Crystal  Case  Theory  Remark  Segregation energy from the energetically most favorable site in bulk molybdenum (negative if exothermic) [eV]
Zr diffusion along the Mo(110)/Ti-terminated TiN(111) coincidence interface  matched at 14:13 surface cells, rotated by 0.8°, TiN strained by 0.2% and -2.7%  DFT (r2SCAN)  this method missed its lab check; an idealized interface  0.12